Simulation summary

With the study of a defect (r²SCAN+rVV10, against HSE06's band edges, with one trapped carrier's self-interaction removed), we obtain for N on O's site in Lu2O2Se (I4/mmm) a defect formation energy at mid-gap under the most favorable growth conditions of 1.25 eV.
Calculations on a H_i center in Ti2Ga2O7 (C2/c) with the study of a defect (r²SCAN, against HSE06's band edges, with one trapped carrier's self-interaction removed) yield a defect formation energy at mid-gap under the most favorable growth conditions of -0.06 eV.
With the study of a defect (r²SCAN+rVV10, against HSE06's band edges), we obtain for a Zn_Ga center in GaC5NH5I3 (P-1) a defect formation energy at mid-gap under the most favorable growth conditions of 0.94 eV.
Calculations on a Te_I center in Al16P8I13Br11 (P1) with the study of a defect (r²SCAN, against HSE06's band edges) yield a defect formation energy at mid-gap under the most favorable growth conditions of 0.69 eV.
Calculations on a Ca_Nd center in neodymium oxytelluride (I4/mmm) with the study of a defect (r²SCAN, against HSE06's band edges) yield a defect formation energy at mid-gap under the most favorable growth conditions of -0.33 eV.
Calculations on Sb on Te's site in Al2TeO6 (P42/mnm) with the study of a defect (r²SCAN+rVV10, against HSE06's band edges, with one trapped carrier's self-interaction removed) yield a defect formation energy at mid-gap under the most favorable growth conditions of 0.21 eV.
Calculations on interstitial H in chalcopyrite CuGaTe2 (I-42d) with the study of a defect (r²SCAN+rVV10, against HSE06's band edges) yield a defect formation energy at mid-gap under the most favorable growth conditions of 1.91 eV.
With the study of a defect (r²SCAN, against HSE06's band edges), we obtain for interstitial H in Ba2CaSnTe4 (Pmc21) a defect formation energy at mid-gap under the most favorable growth conditions of 1.33 eV.
With the study of a defect (r²SCAN+rVV10, against HSE06's band edges), we obtain for Si on P's site in BPH (P-3m1) a defect formation energy at mid-gap under the most favorable growth conditions of 0.73 eV.
With the study of a defect (r²SCAN, against HSE06's band edges), we obtain for a H_i center in Sr2As7I (P213) a defect formation energy at mid-gap under the most favorable growth conditions of 1.57 eV and a ΔE_form(H_i, q = +1) at the VBM of 0.48 eV.
With the study of a defect (r²SCAN, against HSE06's band edges), we obtain for K on Ba's site in Ba3PbZrS6 (R-3c) a defect formation energy at mid-gap under the most favorable growth conditions of -0.22 eV.
Calculations on a H_i center in TlI-type stannous sulfide with the study of a defect (r²SCAN+rVV10, against HSE06's band edges) yield a defect formation energy at mid-gap under the most favorable growth conditions of 1.49 eV.
Calculations on an Ag_i center in TiAl2Ac2BaO9 (Cmmm) with the study of a defect (r²SCAN, against HSE06's band edges) yield a defect formation energy at mid-gap under the most favorable growth conditions of 6.95 eV and an interstitial incorporation energy of silver from its elemental phase, with the Fermi level at the centre of the band gap of 6.95 eV.
With the study of a defect (r²SCAN+rVV10, against HSE06's band edges, with one trapped carrier's self-interaction removed), we obtain for a Zr_Pa center in PaOI3 (C2/m) a defect formation energy at mid-gap under the most favorable growth conditions of 0.75 eV.
With the study of a defect (r²SCAN, against HSE06's band edges), we obtain for a Cu_i center in yttrium tungstate (P213) a defect formation energy at mid-gap under the most favorable growth conditions of 1.27 eV and an interstitial incorporation energy of copper from its elemental phase, with the Fermi level at the centre of the band gap of 0.86 eV.
Calculations on a Si_P center in ordered In0.5Al0.5P (I-42d) with the study of a defect (r²SCAN+rVV10, against HSE06's band edges) yield a defect formation energy at mid-gap under the most favorable growth conditions of 1.36 eV.
With the study of a defect (r²SCAN, against HSE06's band edges), we obtain for a H_i center in HfBa2O4 (I4/mmm) a defect formation energy at mid-gap under the most favorable growth conditions of 0.82 eV.
With the study of a defect (r²SCAN, against HSE06's band edges, with one trapped carrier's self-interaction removed), we obtain for a N_O center in GeTa2O6 (Cc) a defect formation energy at mid-gap under the most favorable growth conditions of 1.76 eV.
With the study of a defect (r²SCAN, against HSE06's band edges), we obtain for a P_S center in chalcopyrite CuBS2 a defect formation energy at mid-gap under the most favorable growth conditions of 0.82 eV.
Calculations on interstitial H in W3SeS5 (Cmc21) with the study of a defect (r²SCAN+rVV10, against HSE06's band edges) yield a defect formation energy at mid-gap under the most favorable growth conditions of 2.14 eV.
Calculations on a H_i center in Zn2HgMgTe4 (I-4) with the study of a defect (r²SCAN+rVV10, against HSE06's band edges) yield a defect formation energy at mid-gap under the most favorable growth conditions of 1.80 eV.
Calculations on a Na_i center in Bi3YO6 (R-3) with the study of a defect (r²SCAN, against HSE06's band edges) yield a defect formation energy at mid-gap under the most favorable growth conditions of 0.59 eV and an interstitial incorporation energy of sodium from its elemental phase, with the Fermi level at the centre of the band gap of -1.05 eV.
Calculations on a H_i center in Al3GaSbAs3 (Pmm2) with the study of a defect (r²SCAN, against HSE06's band edges) yield a defect formation energy at mid-gap under the most favorable growth conditions of 1.53 eV.
With the study of a defect (r²SCAN, against HSE06's band edges, with one trapped carrier's self-interaction removed), we obtain for a Na_i center in stishovite (silicon(IV) oxide) (P42/mnm) a defect formation energy at mid-gap under the most favorable growth conditions of 7.29 eV and an interstitial incorporation energy of sodium from its elemental phase, with the Fermi level at the centre of the band gap of 5.69 eV.